At the GGA-PBEsol level, AlNb<sub>2</sub>TaV<sub>2</sub> (C2/m, #12) (under +4.5% shear between [001] and [010]) shows a computed band gap of 0.00 eV.
According to r²SCAN, WMo2Ru2 (I4mm) has a computed band gap of 0.00 eV.